First-principles data

(101) surface of α-cristobalite SiO₂ with a single-silanol density of 4.9 nm⁻², etch step (*CH2)(*O)2SiF + HF(g) + NH3(g) → (*CH2)(*O)SiF2 + *OH + NH3(g) (HF breaking the Si-O back bond, with NH3 as the proton's relay; CH2 in place of one of the site's O neighbours), cell area 1.63 nm² by rev-vdW-DF2//r2SCAN+rVV10 (remark: r2SCAN+rVV10 missed its lab check on barriers) → ΔETS vs. isolated reactants -0.36 eV, reverse barrier from an intermediate 0.11 eV